First-principles data

According to DD-PBE0 on HSE06 geometries, a missing Ga atom neighboring the H interstitial in wurtzite gallium mononitride (charge 0, spin 1, about Cs symmetry, nucleus: Ga with 4 N at 1.93 to 1.95 Å, 1.93 Å from the atom with the most spin, mean of 2 alike, the lower in isotropic coupling's size of 2 such) (remark: the isotropic part lacks core polarization) has an isotropic hf interaction constant a of ⁶⁹Ga of -48.0 MHz and a dipolar hyperfine coupling T(⁶⁹Ga) (A∥ = A_iso + 2T) of 0.41 MHz. At the HSE06 level, an O interstitial in indium gallium zinc oxide (P2/m, No. 10) (Ga and Zn ordered in rows, charge +1, spin 1/2, about Cs symmetry, nucleus: Ga with 5 O at 1.87 to 2.04 Å, 2.04 Å from the atom with the most spin) (remark: the state is in doubt; the isotropic part lacks core polarization) shows an isotropic hf interaction constant a of ⁶⁹Ga of -12.4 MHz and a dipolar hyperfine coupling T(⁶⁹Ga) (A∥ = A_iso + 2T) of -0.23 MHz. According to DD-PBE0 on HSE06 geometries, a vacancy of Ga in beta-Ga2O3 (C2/m) (charge -1, spin 1, on the Ga site with 4 O at a mean 1.84 Å, about C2h symmetry, nucleus: Ga with 4 O at 1.82 to 1.86 Å, 4.28 Å from the atom with the most spin, mean of 2 alike) (remark: the isotropic part lacks core polarization) has an isotropic hf interaction constant a of ⁶⁹Ga of -1.95 MHz and a dipolar hyperfine coupling T(⁶⁹Ga) (A∥ = A_iso + 2T) of 0.18 MHz. At the DD-PBE0 on HSE06 geometries level, a missing As atom in zinc-blende gallium monoarsenide (charge +2, spin 1/2, about C3v symmetry, nucleus: Ga with 4 As at 2.45 to 2.49 Å, 3.84 Å from the atom with the most spin, mean of 6 alike) (remark: this charge is never the stable one; the isotropic part lacks core polarization) shows an isotropic hf interaction constant a of ⁶⁹Ga of 31.9 MHz and a dipolar hyperfine coupling T(⁶⁹Ga) (A∥ = A_iso + 2T) of 1.54 MHz. At the HSE06 level, a missing Ga atom in zinc-blende gallium monophosphide (F4̄3m, No. 216) (charge -2, spin 1/2, about C3v symmetry, nucleus: Ga with 4 P at 2.36 to 2.37 Å, 5.93 Å from the atom with the most spin, mean of 3 alike) (remark: the isotropic part lacks core polarization) shows an isotropic hf interaction constant a of ⁶⁹Ga of 8.01 MHz and a dipolar hyperfine coupling T(⁶⁹Ga) (A∥ = A_iso + 2T) of 2.39 MHz.